amorphous antimony-selenium (26 at.% Sb and 74 at.% Se)
functional: r2SCAN+rVV10
electronic dielectric constant ε_el: 9.29
static dielectric constant: 17.1

amorphous antimony-selenium (34 at.% Sb and 66 at.% Se)
functional: r2SCAN+rVV10
electronic dielectric constant ε_el: 10.0
static dielectric constant: 23.5

amorphous antimony-selenium (31 at.% Sb and 69 at.% Se)
functional: r2SCAN+rVV10
electronic dielectric constant ε_el: 9.52
static dielectric constant: 19.1